Calculated properties

compound, symmetry, system, expt., theory, result
Ga2AlPAs2, P3m1, "Si substituting for Ga (next to 4 As), 12.5% Si", -, GGA-PBEsol, cell parameter a 3.966 Å; length of lattice vector c 9.641 Å; mean dopant-site bond length (CN = 4) 2.395 Å; per-atom volume change ΔV/V0 -0.018 %
monoclinic Ta₂Nb₂AsP₃, C2, "tungsten-on-tantalum substitution (site 2 of 2), 1/8 substitution", -, LDA, cell parameter a 4.706 Å; length of lattice vector b 11.28 Å; length of lattice vector c 4.706 Å; mean dopant-site bond length (CN = 6) 2.508 Å; per-atom volume change ΔV/V0 -0.558 %
trigonal Cd₆S₃Te₂Se, P31m, "bromine-on-sulfur substitution, 1/9 substitution", -, GGA-PBE, cell parameter a 7.681 Å; length of lattice vector c 7.197 Å; mean dopant-site bond length (CN = 4) 3.008 Å; per-atom volume change ΔV/V0 2.700 %
rhombohedral In₃GaN₄, R3m, -, -, GGA-PBEsol, cell parameter a 3.439 Å; length of lattice vector c 33.87 Å; density ρ 6.751 g/cm³; avg. NN distance rNN 2.073 Å; smallest interatomic separation 1.927 Å
trigonal Pt₃TeSe₅, P31m, "iron-on-platinum substitution, 1/9 substitution", -, rev-vdW-DF2, cell parameter a 6.589 Å; length of lattice vector c 5.038 Å; mean dopant-site bond length (CN = 6) 2.430 Å; per-atom volume change ΔV/V0 -1.550 %
monoclinic Cd₂HgZn₂S₅, Cm, -, -, GGA-PBE, cell parameter a 7.021 Å; length of lattice vector b 4.054 Å; length of lattice vector c 16.91 Å
cubic AgCuNiSn, F4̄3m, -, -, GGA-PBE, cell parameter a 6.276 Å; density ρ 9.373 g/cm³; avg. NN distance rNN 2.717 Å; smallest interatomic separation 2.717 Å
delta-WN, P6̄m2, -, "a = 2.893, c = 2.826 Å (hexagonal, WC type (Bh), possibly oxygen-containing), density 15940 kg/m³ (hexagonal)", GGA-PBE, cell parameter a 2.868 Å; length of lattice vector c 2.902 Å; density ρ 15.89 g/cm³; avg. NN distance rNN 2.202 Å; smallest interatomic separation 2.202 Å
beta-InSe, -, "arsenic-on-selenium substitution, 1/16 substitution", -, PBE+D3(BJ), cell parameter a 4.044 Å; length of lattice vector c 16.53 Å; mean dopant-site bond length (CN = 3) 2.597 Å; per-atom volume change ΔV/V0 -0.367 %
trigonal InGaP₂, P3m1, -, -, GGA-PBEsol, cell parameter a 7.985 Å; length of lattice vector c 6.554 Å; density ρ 4.523 g/cm³; avg. NN distance rNN 2.409 Å; Ga–neighbour distance averaged over the 4 closest atoms 2.388 Å
Mg2Ge, -, "(111) film, about 11 Å thick", -, GGA-PBEsol, cell parameter a 4.503 Å; avg. NN distance rNN 2.718 Å; thickness d from the bottommost to the topmost atom 8.813 Å
orthorhombic CoNi₂Si₆, Immm, -, -, GGA-PBEsol, cell parameter a 3.778 Å; length of lattice vector b 5.349 Å; length of lattice vector c 11.32 Å; density ρ 5.005 g/cm³; avg. NN distance rNN 2.302 Å; Ni–neighbour distance averaged over the 8 closest atoms 2.321 Å
tetragonal Ni₃Fe, I4/mmm, -, -, GGA-PBEsol, cell parameter a 3.486 Å; length of lattice vector c 6.972 Å
trigonal Pb₂SnSe₃, P3̄m1, -, -, r²SCAN, cell parameter a 4.332 Å; length of lattice vector c 10.62 Å
AgAu, -, "thin (101)-oriented layer, thickness ≈ 10 Å, indexed as {111} in the underlying cubic cell", -, GGA-PBE, cell parameter a 2.909 Å; length of lattice vector b 5.116 Å; avg. NN distance rNN 2.904 Å; thickness d from the bottommost to the topmost atom 7.227 Å
zinc-blende GaBi, F-43m, -, -, GGA-PBE, cell parameter a 6.454 Å